Calculated properties

binary-encounter-Bethe (BEB) theory on G0W0 levels//ωB97X-D3(BJ) gives gaseous IrCp(C4H6) (name: (butadiene)(cyclopentadienyl)iridium) (remark: not checked against measurements) a kiz (Maxwellian, Te = 2 eV) of 2e-15 m³/s, a kiz (Maxwellian, Te = 3 eV) of 1.2e-14 m³/s, a kiz (Maxwellian, Te = 5 eV) of 5.8e-14 m³/s and a kiz (Maxwellian, Te = 10 eV) of 2.5e-13 m³/s.

binary-encounter-Bethe (BEB) theory on G0W0 levels//ωB97X-D3(BJ) predicts that gaseous ScCl2(NHtBu) (name: (tert-butylamido)dichloroscandium) (remark: not checked against measurements) has a kiz (Maxwellian, Te = 2 eV) of 5.1e-16 m³/s, a kiz (Maxwellian, Te = 3 eV) of 4.7e-15 m³/s, a kiz (Maxwellian, Te = 5 eV) of 3.2e-14 m³/s and a kiz (Maxwellian, Te = 10 eV) of 1.7e-13 m³/s.

binary-encounter-Bethe (BEB) theory on G0W0 levels//ωB97X-D3(BJ) predicts that gaseous Ni(MeCp)H (name: hydrido(methylcyclopentadienyl)nickel) (remark: not checked against measurements) has a kiz (Maxwellian, Te = 2 eV) of 6.3e-16 m³/s, a kiz (Maxwellian, Te = 3 eV) of 4.3e-15 m³/s, a kiz (Maxwellian, Te = 5 eV) of 2.5e-14 m³/s and a kiz (Maxwellian, Te = 10 eV) of 1.2e-13 m³/s.

binary-encounter-Bethe (BEB) theory on G0W0 levels//ωB97X-D3(BJ) gives gaseous Mo(CO)2(PMe3) (name: dicarbonyl(trimethylphosphine)molybdenum) (remark: not checked against measurements) a kiz (Maxwellian, Te = 2 eV) of 2.5e-15 m³/s, a kiz (Maxwellian, Te = 3 eV) of 1.2e-14 m³/s, a kiz (Maxwellian, Te = 5 eV) of 5.5e-14 m³/s and a kiz (Maxwellian, Te = 10 eV) of 2.3e-13 m³/s.

binary-encounter-Bethe (BEB) theory on G0W0 levels//ωB97X-D3(BJ) predicts that gaseous CoI2 (name: cobalt diiodide) (remark: not checked against measurements) has a kiz (Maxwellian, Te = 2 eV) of 6.5e-16 m³/s, a kiz (Maxwellian, Te = 3 eV) of 4.9e-15 m³/s, a kiz (Maxwellian, Te = 5 eV) of 2.8e-14 m³/s and a kiz (Maxwellian, Te = 10 eV) of 1.2e-13 m³/s.

binary-encounter-Bethe (BEB) theory on G0W0 levels//ωB97X-D3(BJ) gives gaseous ZrF3 (name: zirconium trifluoride) (remark: not checked against measurements) a kiz (Maxwellian, Te = 2 eV) of 2.5e-16 m³/s, a kiz (Maxwellian, Te = 3 eV) of 1.5e-15 m³/s, a kiz (Maxwellian, Te = 5 eV) of 8.5e-15 m³/s and a kiz (Maxwellian, Te = 10 eV) of 4.5e-14 m³/s.

binary-encounter-Bethe (BEB) theory on G0W0 levels//ωB97X-D3(BJ) gives gaseous AlMe(Me-amd) (name: (N,N'-dimethylacetamidinato)(methyl)aluminium) (remark: not checked against measurements) a kiz (Maxwellian, Te = 2 eV) of 1.7e-15 m³/s, a kiz (Maxwellian, Te = 3 eV) of 8.5e-15 m³/s, a kiz (Maxwellian, Te = 5 eV) of 4e-14 m³/s and a kiz (Maxwellian, Te = 10 eV) of 1.8e-13 m³/s.

binary-encounter-Bethe (BEB) theory on G0W0 levels//ωB97X-D3(BJ) predicts that gaseous Ru(acac) (name: (acetylacetonato)ruthenium) (remark: not checked against measurements; a ground state's spin is unsure) has a kiz (Maxwellian, Te = 2 eV) of 2.4e-15 m³/s, a kiz (Maxwellian, Te = 3 eV) of 1.2e-14 m³/s, a kiz (Maxwellian, Te = 5 eV) of 5.1e-14 m³/s and a kiz (Maxwellian, Te = 10 eV) of 2.1e-13 m³/s.

binary-encounter-Bethe (BEB) theory on G0W0 levels//ωB97X-D3(BJ) gives gaseous HfCp(NH2)3 (name: triamido(cyclopentadienyl)hafnium) (remark: not checked against measurements) a kiz (Maxwellian, Te = 2 eV) of 1.2e-15 m³/s, a kiz (Maxwellian, Te = 3 eV) of 7.8e-15 m³/s, a kiz (Maxwellian, Te = 5 eV) of 4.3e-14 m³/s and a kiz (Maxwellian, Te = 10 eV) of 2e-13 m³/s.

binary-encounter-Bethe (BEB) theory on G0W0 levels//ωB97X-D3(BJ) gives gaseous Zn(NCO) (name: (isocyanato)zinc) (remark: not checked against measurements) a kiz (Maxwellian, Te = 2 eV) of 2.3e-16 m³/s, a kiz (Maxwellian, Te = 3 eV) of 1.7e-15 m³/s, a kiz (Maxwellian, Te = 5 eV) of 1e-14 m³/s and a kiz (Maxwellian, Te = 10 eV) of 5.1e-14 m³/s.

binary-encounter-Bethe (BEB) theory on G0W0 levels//ωB97X-D3(BJ) predicts that gaseous SiHFBr2 (name: dibromofluorosilane) (remark: not checked against measurements) has a kiz (Maxwellian, Te = 2 eV) of 2.4e-16 m³/s, a kiz (Maxwellian, Te = 3 eV) of 2.3e-15 m³/s, a kiz (Maxwellian, Te = 5 eV) of 1.6e-14 m³/s and a kiz (Maxwellian, Te = 10 eV) of 8.5e-14 m³/s.

binary-encounter-Bethe (BEB) theory on G0W0 levels//ωB97X-D3(BJ) predicts that gaseous AlF2Cl (name: chlorodifluoroaluminium) (remark: not checked against measurements) has a kiz (Maxwellian, Te = 2 eV) of 5.1e-17 m³/s, a kiz (Maxwellian, Te = 3 eV) of 6.7e-16 m³/s, a kiz (Maxwellian, Te = 5 eV) of 6.2e-15 m³/s and a kiz (Maxwellian, Te = 10 eV) of 4.1e-14 m³/s.